Computed values

At the transition-state theory on rev-vdW-DF2//r2SCAN+rVV10 (no better than guessing on published processes) level, the initial uptake of bis(acetylacetonato)dicarbonylruthenium after the inhibitor aniline (100 Pa; a layer with a one-molecule gap in each cell wherever it stays) on bare Ru(0001) surface relative to amorphous SiO₂ with 4.1 OH nm⁻² (under 10 Pa of precursor) (remark: this method missed its lab check on sticking probabilities; first steps on ideal surfaces, not a film's selectivity; one patch of a glass that a learned potential made; the limits are for a further step that takes 1 s or no time; the slab has a lower form; this approach missed its lab check on selectivity; uptake on Ru(0001) may be too high; uptake on SiO2 is rough) shows a lower bound on the base-10 logarithm of the uptake rate on Ru(0001) relative to SiO₂ at 150 °C of 6.8 and an upper bound for the uptake rate on Ru(0001) relative to that on SiO₂, as log10, at 150 °C of 12.8.